First-principles data

HSE06 on r2SCAN geometries predicts that an In atom (bonded to 6 O; 3.29 Å from the defect) at interstitial H (charge -1; as a hydroxyl; nearest metals In at 2.4 Å, In at 2.7 Å, In at 2.7 Å, In at 3.0 Å and Ga at 3.2 Å) in a-InGaZnO (In:Ga:Zn = 3:1:1) (remark: such values missed their lab check, which had only other elements; a learned potential made the glass; the structure isn't a minimum in HSE06; it may ionize in a larger cell; metals trap two of the electrons, and in HSE06 such forms are almost never as stable as charge +1) has a ¹¹⁵In C_Q of -279 MHz. PBE0-D3(BJ)/SMD//B3LYP-D4 predicts that the aqueous cleavage of the Ti-O bond of Ti(OH)3-OTi(OH)3 (a cluster model of TiO2) by OH⁻ (4 further explicit waters, etchant at 1 mol/L, hydrolysis) (remark: this method missed its lab check; includes the metal's uptake of water; the metal may hold too few waters; forms with a further bridge, which can be much lower, were left out) has a ΔGRC relative to isolated reactants (T = 25 °C) of -50.6 kJ mol⁻¹, a Gibbs free energy of activation for Ti–O bond cleavage at 25 °C relative to the separated reactants of -6.5 kJ mol⁻¹ and a Gibbs energy ΔG of the post-reactive complex relative to the reactants at infinite separation (25 °C) of -14.6 kJ mol⁻¹. RPBE on r2SCAN geometries gives zinc diffusing interstitially in niobium diboride [P6/mmm] (remark: not checked against measurements) a migration barrier in all three dimensions of 3.30 eV, a dissolution energy of Zn at the rate-limiting saddle point (reference: bulk zinc) of 10.70 eV, a relative energy of the true interstitial configuration, referenced to the most stable configuration with the atom on a host site of 3.16 eV and an interstitial migration energy Em along a path that never takes a substitutional site of 0.14 eV. r2SCAN meta-GGA predicts that the yttrium–carbon complex (Y(Zr)–C(O)) in HZO [Pc] (polar orthorhombic phase, alternating Hf/Zr (001) layers, charge state +1, O site coordinated by 2 Zr (2.04–2.16 Å) and 1 Hf (2.13 Å)) (remark: such values missed their lab check, which had only other elements; the frozen core may make Hf's shifts 10 to 20% too large) has a Hf 4f XPS binding energy shift from the pristine host (initial-state approximation, one atom 2.7 Å away from the defect center) of -0.43 eV and a Hf 4f XPS binding energy shift from the pristine host (initial-state approximation, one atom 2.9 Å away from the defect center) of -0.17 eV. r2SCAN meta-GGA predicts that a C dangling bond (backed by three Si) with added H near the interface of nitrided SiO2 on 4H-SiC(11-20) (0.8 Å into the 4H-SiC from interface 1) (remark: one site in one model; shallow levels aren't counted; a lower structure may be missing) has an equilibrium defect charge for any Fermi-level position in the band gap of 4H-SiC of 0.00 e. DD-r2SCAN predicts that a selenium-on-zinc antisite defect (Se(Zn)) in zinc-blende ZnSe (net spin moment: 0 μB for charge 0, 1 μB for charge -1) has a (0/-) defect level above the top of the valence band of 1.97 eV and a (0/-) defect level below the bottom of the conduction band of 0.84 eV. DFT (PBEsol) gives Pt diffusion along the coincidence interface of Cu(111) with Ta-terminated WC-type TaN(0001) (matched at 4:3 surface cells, rotated by 30°, TaN strained by -0.6% and -0.6%) (remark: the same calculation in r2SCAN missed its lab check; an idealized interface; may depend on the cell's width) a migration energy of the substitutional platinum–copper vacancy complex along [-101] of 0.93 eV and a migration energy of the substitutional platinum–copper vacancy complex along [1-21] of 0.93 eV. HSE06 on r2SCAN geometries gives an In atom (bonded to 6 O; 2.99 Å from the defect) at interstitial H (charge -1; as a hydroxyl; nearest metals Zn at 2.5 Å, In at 2.6 Å, In at 2.9 Å, In at 2.9 Å and In at 3.0 Å) in amorphous indium zinc oxide with an atomic In:Zn ratio of 5:1 (remark: such values missed their lab check, which had only other elements; a learned potential made the glass; it may ionize in a larger cell; metals trap two of the electrons, and in HSE06 such forms are almost never as stable as charge +1) a ¹¹⁵In C_Q of -247 MHz. DFT (PBEsol) gives the band of the antisymmetric Si-C stretch of CH3 bonded to Si (mixed with the rock of CH3 bonded to Si; 2 modes per cell) at the reacting site after the step Ge-H* + SiMe3(NMe2) → Ge-SiMe3* + HNMe2 on Ge(111), with one H on each top Ge atom (1.2 nm² cell) (remark: the product may have lower forms) a ⟨d⟩ of the stretching bonds of 1.875 angstrom. r2SCAN meta-GGA predicts that cadmium incorporated on the nickel sublattice (Cd(Ni)) in nickel monoaluminide [Pm-3m] (remark: not checked against measurements) has a dissolution energy of Cd with elemental bulk Cd and Ni as reference states of 2.79 eV. r2SCAN meta-GGA gives Nb on In's site in InAlP2 [P-4m2] (remark: the spin is unsure) a m_loc(Nb), q = -1, PAW-sphere projection of 1.53 Bohr magnetons. binary-encounter-Bethe (BEB) theory on G0W0 levels//ωB97X-D3(BJ) gives gaseous GaMe2(hfac) (name: (hexafluoroacetylacetonato)dimethylgallium) (remark: not checked against measurements) a position of the maximum in the electron ionisation cross-section of 97 eV. r2SCAN ΔSCF on HSE06 geometries gives an O atom (bonded to 3 Al at 1.75 to 1.86 Å; 1.6 Å from the defect's centre; 2.2 Å into the amorphous Al2O3 from the interface) at an O vacancy (charge 0; 1.7 Å into the amorphous Al2O3 from the interface) in a stack of cation-terminated In0.5Ga0.5As(001)/Al2O3 heterostructure (remark: atoms' shifts narrowly missed their lab check; one small model of the interface; the alloy is an ordered stand-in; includes a wider rearrangement of the stack; its carriers may lie in a trap of the stack's own) an O 1s binding energy shift relative to the average inside the defect-free amorphous Al2O3 of 1.04 eV. DD-r2SCAN gives the vacancy–tantalum complex (V(Sn)–Ta(Sn)) in rutile stannic oxide [P42/mnm] (lowest-energy structure taken separately for each charge) (remark: not checked against measurements) a trace of the relaxation volume tensor for q = -2, EF at the VBM of 6.3 Å^3 and a defect relaxation volume in charge state -2 at EF = E_CBM of -10.9 Å^3. rev-vdW-DF2 with spin-orbit coupling gives a bilayer of MoSiGeN4 (N-Ge-N-Mo-N-Si-N from the bottom) on MoSiGeN4 (N-Si-N-Mo-N-Ge-N from the bottom) in AbBcBbA BaAcAaB stacking (sites lettered from the bottom, anions in capitals) (remark: not checked against measurements) a valence band edge Ev at the zone centre relative to the vacuum above the top surface of -5.288 eV, a share of the VBM partial charge density in layer 1 from the bottom of 50 %, a share of the VBM partial charge density in layer 2 from the bottom of 50 %, a vacuum-aligned CBM at K (top-side vacuum reference) of -4.065 eV, a layer 1 character of the conduction-band minimum (bottom layer = 1) of 50 % and a layer 2 character of the conduction-band minimum (bottom layer = 1) of 50 %. transition-state theory on PBEsol with r2SCAN+rVV10's prefactor predicts that a Pt monomer at a close-packed step on Ir(100) (remark: the same calculation in r2SCAN+rVV10 missed its lab check on barriers) has a per-path rate constant for adatom hopping on the terrace at 25 °C of 2e-06 s⁻¹, a per-path rate constant for adatom hopping on the terrace at 100 °C of 0.0084 s⁻¹, a per-path rate constant for adatom hopping on the terrace at 250 °C of 110 s⁻¹ and a per-path rate constant for adatom hopping on the terrace at 400 °C of 21000 s⁻¹.